Simulation summary

Q: What does DFT-r2SCAN give for a Ga atom (bonded to 5 O; 2.59 Å from the defect) at an O vacancy (charge +2; the missing O was bonded to 1 In and 2 Ga; nearest metals Ga at 2.1 Å, In at 2.4 Å, Ga at 2.6 Å, In at 3.3 Å and In at 3.3 Å) in amorphous InGaO_x (In/Ga = 2/1) (remark: not checked against measurements; a learned potential made the glass; without the cell's charged background, about 0.2 eV higher per unit of positive charge; with the core hole its sign may differ)?
A: The Ga 1s XPS binding energy shift (initial-state approximation) referenced to the mean of all Ga sites in the defect-free film is 0.11 eV and the ΔEB(Ga 1s, initial state) with respect to the same site in the defect-free cell is 0.06 eV.

Q: What does a collision-limit estimate on PBE0-D3(BJ) give for the gas-phase reaction Al(nBu)Cl2 → AlCl2 + nBu (remark: not checked against measurements)?
A: The log10 of the upper limit to the high-pressure-limit rate constant (s⁻¹) at 200 °C is -15.5, the log10 of the upper limit to the high-pressure-limit rate constant (s⁻¹) at 300 °C is -9.3 and the log10 of the upper limit to the high-pressure-limit rate constant (s⁻¹) at 400 °C is -4.9.

Task: estimate the r²SCAN+rVV10 result for the reaction HfCp(NMe2)3 → Hf(C5H5)(NMe2)2* + NMe2* (dissociative adsorption) on monoclinic-phase HfO2(-111) with no adsorbates (1.31 nm² cell) (remark: a more strongly bound state lies off this path; the saddle covers only a later part of the step; the saddle may be that of another motion).
Answer: ΔE_ZPE of the intrinsic activation barrier (adsorbed state → TS) -0.04 eV

Q: What does r²SCAN on r²SCAN+rVV10 geometries give for a surface Mo atom (bonded to 10 Mo, and to 2 Si of the adsorbate; 0.2 Å above the adsorbate-free surface's top heavy atom) beside the adsorbed product of the step Si2H6 → SiH3* + SiH3* on pristine molybdenum (110) substrate (coverage 0.89 per nm²) (remark: the product may have lower forms)?
A: The ground-state Bader charge of Mo is 0.18 e and the Bader charge on core-ionised Mo, counting the hole's positive charge is -0.35 e.

Q: What does RPBE//rev-vdW-DF2 give for the reaction AlH(CH3)2I* → AlH(CH3)I* + CH3* on Al-terminated θ-CuAl2(001) (remark: this method puts whole depositions too far uphill)?
A: The energy change of the surface reaction, each species adsorbed on its own is -0.17 eV.

Task: estimate the transition-state theory on ωB97M-V//r²SCAN+rVV10 result for isopropoxodimethylaluminium adsorbed on a full inhibitor layer of aniline (bound by aniline + OH* → C6H6N* + H2O; 4.5 per nm²), less one molecule per cell, on amorphous Al2O3 with 7.2 OH per nm² (1.11 nm² cell) (remark: not checked against measurements; one patch of a glass that a learned potential made; the slab has a lower form; with estimated vibrations).
Answer: base-10 logarithm of the rate constant for desorption of the intact molecule in s⁻¹ at 150 °C 9.8 and base-10 logarithm of the rate constant for desorption of the intact molecule in s⁻¹ at 250 °C 12.3

Task: estimate the DFT-r2SCAN result for GaN (gallium nitride) (No. 186) (wurtzite structure, in compression along [10-10], other stresses relaxed) (remark: not checked against measurements).
Answer: compressive σ_ideal (Cauchy stress, first peak) 37.5 GPa, compressive strain (L0 − L)/L0 at the stress peak 16 % and ratio of theoretical strength to Young's modulus (σth/E) 0.124

Q: What does PBEsol ΔSCF on r²SCAN+rVV10 geometries give for an F atom (bonded to Mo, and to Co of the surface; one of 3 alike) of intact adsorbed MoF6 on pristine cobalt (0001) substrate (coverage 1.19 per nm²) (remark: its lab check passed, but had no case like this; at best metastable, as a reacted form is lower)?
A: The binding energy Eb of the fluorine 1s level with respect to the Fermi energy after calibration to one experimental line is 684.19 eV.

Q: What does r²SCAN+rVV10 give for a free-standing (011) film of 8 cation layers cut from polar orthorhombic (Pca21) Hf0.5Zr0.5O2 (polar axis c, Hf and Zr in alternate planes, at -3% biaxial strain, with 1 × (OH⁻ added on the positive face and H⁺ added on the negative face) per 35 Å² cell) (remark: not checked against measurements; sensitive to the arrangement of H; the k-mesh can miss a band edge)?
A: The ionization potential (IP) on the positive-polarization side is 6.71 eV, the ionization energy (IE) at the face with negative polarization charge is 5.81 eV, the electron affinity of the positive polar surface is 2.80 eV, the electron affinity (negative polarization face) is 1.89 eV and the calculated E_gap (counting any surface states) is 3.92 eV.

Task: estimate the DFT-r2SCAN result for H bound to the Si vacancy in RhSi (rhodium silicide) (No. 62) (H next to 3 Rh) (remark: not checked against measurements).
Answer: binding energy of interstitial hydrogen to the vacancy excluding ZPE (positive for attraction) 1.15 eV and E_bind(H_i–vacancy) incl. ZPE (attraction positive) 1.15 eV

Q: What does optB86b-vdW on r²SCAN geometries give for an Ag substitutional on C (Ag_{C}) in W2C (ditungsten carbide) (No. 162) (the lowest of the inequivalent sites) (remark: not checked against measurements)?
A: The Ag impurity formation energy, referenced to bulk Ag and diamond is 6.02 eV.

Q: What does ωB97M-V with measured sublimation enthalpies and rev-vdW-DF2's formation energy of the solid give for the reaction Ni(iPr-amd)2(g) + 2 SiH4(g) → NiSi2(s) + 2 CH3CH(CH3)NC(CH3)NC(CH3)CH3(g) + 5 H2(g) (iPr-amd: N,N'-diisopropylacetamidinate) (remark: this method missed its lab check)?
A: The reaction enthalpy ΔH at T = 298 K is -0.77 eV.

Q: What does scalar-relativistic r²SCAN give for an isolated system of one neutral neon atom and one neutral scandium atom (lowest electronic state found)?
A: The energy of the next electron configuration found above the lowest at 0.2 Å separation is 0.94 eV, the energy of the next electron configuration found above the lowest at 0.45 Å separation is 0.47 eV, the energy of the next electron configuration found above the lowest at 0.5 Å separation is 0.51 eV, the energy of the next electron configuration found above the lowest at 0.6 Å separation is 0.83 eV, the energy of the next electron configuration found above the lowest at 0.7 Å separation is 0.75 eV and the energy of the next electron configuration found above the lowest at 0.8 Å separation is 0.33 eV.

Task: estimate the harmonic transition-state theory on RPBE//rev-vdW-DF2 result for the dissociation of adsorbed AlH(CH3)2Br into adsorbed Al(CH3)2Br and H on the Al/Sc-terminated Al3Sc(111) surface (remark: only an estimate, as no saddle converged).
Answer: log10 of the rate constant of the forward reaction in s⁻¹ at 200 °C 11.7, log10 of the rate constant of the forward reaction in s⁻¹ at 300 °C 11.7, log10 of the rate constant of the forward reaction in s⁻¹ at 400 °C 11.8 and log10 of the reverse rate constant in s⁻¹ at 300 °C, per site at unit coverages 9.6

Task: estimate the HSE06 on r²SCAN geometries result for an O atom (bonded to 1 In, 1 Ga and 2 Zn; 3.91 Å from the defect) at interstitial H (charge +1; as a hydroxyl; nearest metals Zn at 2.2 Å, Ga at 2.4 Å, In at 2.5 Å, In at 2.8 Å and In at 2.9 Å) in amorphous multicomponent oxide with In, Ga and Zn cations in a mole ratio of 5:1:3 (remark: such values missed their lab check; a learned potential made the glass).
Answer: nuclear quadrupole coupling constant C_Q of ¹⁷O 4.65 MHz

Q: What does B2GP-PLYP-D3(BJ)//ωB97X-D3(BJ) give for the gas-phase dissociative ionization e⁻ + AlMe2(NCO) → AlMe2⁺ + NCO + 2 e⁻ (remark: not checked against measurements)?
A: The 0 K thermochemical threshold energy is 11.67 eV.

Task: estimate the harmonic transition-state theory on rev-vdW-DF2 result for the elementary step Ti(CH3)Cl3* + AlCl3* → Ti(CH3)Cl2* + AlCl4* on the Al-terminated (110) surface of γ-TiAl (remark: this method missed its lab check on barriers; further bonds break past the saddle).
Answer: 200 °C forward rate constant per site at unit coverages, log10(k/s⁻¹) 5.0, 300 °C forward rate constant per site at unit coverages, log10(k/s⁻¹) 6.4, 400 °C forward rate constant per site at unit coverages, log10(k/s⁻¹) 7.3 and log10 of the reverse rate constant in s⁻¹ at 300 °C, per site at unit coverages 12.4

Task: estimate the DFT (LDA) result for a 5-layer stack of WS2 in AbA CaC AbA BaB AbA stacking (sites lettered from the bottom, anions in capitals) (remark: not checked against measurements).
Answer: electrostatic potential offset of layer 2 relative to layer 1 (averaged over each layer's atoms, layers labelled from the bottom) 90.5 mV, electrostatic potential offset of layer 3 relative to layer 2 (averaged over each layer's atoms, layers labelled from the bottom) -78.5 mV, electrostatic potential offset of layer 4 relative to layer 3 (averaged over each layer's atoms, layers labelled from the bottom) -1.1 mV and electrostatic potential offset of layer 5 relative to layer 4 (averaged over each layer's atoms, layers labelled from the bottom) -11.8 mV

Task: estimate the B2GP-PLYP-D3(BJ)//ωB97X-D3(BJ) result for the gas-phase dissociative electron attachment e⁻ + RhCp(CNMe) → RhCp⁻ + CNMe (CNMe: methyl isocyanide) (remark: not checked against measurements; a ground state's spin is unsure).
Answer: 0 K thermochemical threshold energy 1.40 eV

Q: What does DFT-HSE06 give for diffusion of interstitial Sn in monoclinic zirconia (No. 14) (path: the lowest for long-range travel along one line, charge 0) (remark: a rival form or path lies close; not checked against measurements)?
A: The lowest principal value of the migration dipole tensor, P_saddle − ⟨P_ground⟩ with the ground state averaged over its orientations (positive when it dilates the lattice) is 4.1 eV, the middle principal value of the elastic dipole difference between the transition state and the orientational average of the ground state, positive for expansion is 11.8 eV and the largest principal value of the saddle-point elastic dipole tensor relative to the orientationally averaged ground-state dipole tensor (positive for lattice expansion) is 21.4 eV.

Task: estimate the scalar-relativistic ωB97M-V result for an isolated system of one neutral molybdenum atom and one neutral osmium atom (lowest electronic state found, relative to the separate atoms) (remark: not checked against measurements; lacks spin-orbit coupling, which matters here).
Answer: E_int at R = 1.8 Å -0.822 eV and E_int at R = 2 Å -2.034 eV

Q: What does LAK on r²SCAN geometries give for a Ga atom (bonded to 4 O; 2.92 Å from the defect) at interstitial H (charge -1; as a hydroxyl; nearest metals Ga at 2.3 Å, In at 2.7 Å, Ga at 2.9 Å, In at 2.9 Å and Ga at 2.9 Å) in amorphous multicomponent oxide with In, Ga and Zn cations in a mole ratio of 2:2:1 (remark: such values missed their lab check; a learned potential made the glass; metals trap two of the electrons, and in HSE06 such forms are almost never as stable as charge +1)?
A: The gallium-71 quadrupolar coupling C_Q is 12.5 MHz.

Q: What does r²SCAN+rVV10 give for the reaction O-HfCl3* + H2Se → O-HfCl2(SeH)* + HCl (co-reactant's ligand exchange; following O-H* + HfCl4 → O-HfCl3* + HCl; the grafted Hf is bonded to one O and one OH of the surface) on alpha-cristobalite SiO2 (101) surface, single silanol coverage 4.9 /nm² (1.63 nm² cell) (remark: this method missed its lab check on barriers; a lower path may exist)?
A: The activation energy from the adsorbed state is 0.91 eV, the TS energy vs. separated reactants is 0.41 eV, the energy barrier of the reverse surface reaction, from adsorbed products is 0.15 eV and the overall energy barrier including desorption (largest rise from any state to a later one) is 1.12 eV.

Task: estimate the scalar-relativistic r²SCAN result for an isolated system of one neutral beryllium atom and one neutral sodium atom (lowest electronic state found, spin-unrestricted).
Answer: N↑ − N↓ at 0.25 Å separation 3, N↑ − N↓ at 0.3 Å separation 3, N↑ − N↓ at 0.35 Å separation 3, N↑ − N↓ at 0.4 Å separation 1, N↑ − N↓ at 0.45 Å separation 1 and N↑ − N↓ at 0.5 Å separation 1

Task: estimate the DFT-HSE06 result for a Cl substitutional on N (Cl_{N}) in wurtzite aluminum nitride (in its lowest form at each charge) (remark: not checked against measurements).
Answer: thermodynamic transition level ε(+1/0) relative to the valence band maximum at a hydrostatic volumetric strain of -1.5% 5.067 eV, thermodynamic transition level ε(+1/0) relative to the valence band maximum at a hydrostatic volumetric strain of +1.5% 5.114 eV, Fermi level above EV at which the stable charge state changes between +1 and 0, with -2% biaxial strain in the (001) plane 4.900 eV, Fermi level above EV at which the stable charge state changes between +1 and 0, with +2% biaxial strain in the (001) plane 5.189 eV, defect level E(+1/0) − Ev in the most stable orientation, uniaxially stressed along [100] to -1% strain 5.081 eV and defect level E(+1/0) − Ev in the most stable orientation, uniaxially stressed along [100] to +1% strain 5.118 eV

Task: estimate the DFT-PBEsol result for In-doped Σ3 (112)[1-10] symmetric tilt grain boundary of fcc Cu (one solute atom per 0.63 nm²) (remark: the same calculation in r2SCAN missed its lab check).
Answer: min E_seg vs. substitutional solute in bulk Cu (E_seg < 0: segregation favored) -0.36 eV

Q: What does LAK on r²SCAN geometries give for an O atom (bonded to 2 In and 1 Ga; 2.95 Å from the defect) at interstitial H (charge -1; as a hydroxyl; nearest metals In at 2.6 Å, In at 2.6 Å, Ga at 2.7 Å, Ga at 2.8 Å and In at 2.8 Å) in low-density amorphous InGaZnO4 (5.24 g/cm³) (remark: such values missed their lab check; a learned potential made the glass; metals trap two of the electrons, and in HSE06 such forms are almost never as stable as charge +1)?
A: The nuclear quadrupole coupling constant C_Q of ¹⁷O is 3.26 MHz.

Q: What does PBEsol (partly with r²SCAN force constants) + T-matrix and Boltzmann transport give for the O vacancy in beta-gallium oxide (threefold (two tetrahedral Ga neighbors) O site, neutral, averaged over directions) (remark: the same calculation in r2SCAN missed its lab check; a lower structure may have been missed; this charge state may not be the stable one)?
A: The 300 K lattice thermal conductivity at a defect density of 1E17 cm-3 is 17.0 W/mK, the kL (300 K, defect conc. 1e18 cm⁻³) is 16.9 W/mK, the 300 K lattice thermal conductivity at a defect density of 1E19 cm-3 is 16.7 W/mK, the κL at room temperature with 1 × 10²⁰ defects/cm³ is 15.1 W/mK and the κL at room temperature with 1 × 10²¹ defects/cm³ is 10.2 W/mK.

Task: estimate the r²SCAN+rVV10 result for the reaction OH(surface) + 1/2 Cl2(g) → Cl(surface) + 1/2 O2(g) + 1/2 H2(g) on restructured, hydroxylated h-La2O3(0001) surface bearing OH, after OH-to-Cl exchange at 5.0 sites per nm² (1.20 nm² cell) (remark: not checked against measurements; a rebuilt layer, which a real surface needn't reach).
Answer: coverage-averaged reaction energy, 0 → this coverage 0.56 eV

Task: estimate the r²SCAN+rVV10 result for t-phase Hf0.5Zr0.5O2 (P42/nmc) with 6.25% Sc (cation-site basis) and 1.56% compensating O vacancies (O-site basis) (clamped to the polar phase's (001) plane at -3% biaxial strain, in its own lowest orientation, one quasi-random Hf15Zr15Sc2O63 cell) (remark: this method missed its lab check).
Answer: total energy relative to the ferroelectric orthorhombic (Pca2_1) film -2.1 meV per formula unit

Task: estimate the LAK + Boltzmann transport with a constant mean free path result for lanthanum zinc germanide (La2Zn3Ge6) (No. 63) (r2SCAN structure, axes c < a < b) (remark: the same calculation in r2SCAN missed its lab check; so anisotropic that a polycrystal's value can lie far from the mean).
Answer: apparent carrier density 1/(e·abs(⟨RH⟩)) at 295 K 0.530 ×10²² cm⁻³ and μH/λ at 295 K (mean free path λ in nm) 2.45 cm²/(V s)

Q: What does DFT-r2SCAN give for tetragonal (P42/nmc) HfO2 with Si on 12.5% of the cation sites, with the dopants filling adjacent cation planes in turn, normal to the polar phase's b axis (stress-free, Hf28Si4O64 cell) (remark: the same calculation in r2SCAN+rVV10 missed its lab check; the monoclinic phase is strongly distorted)?
A: The ΔE vs. monoclinic (P2_1/c) is 10.1 meV per formula unit.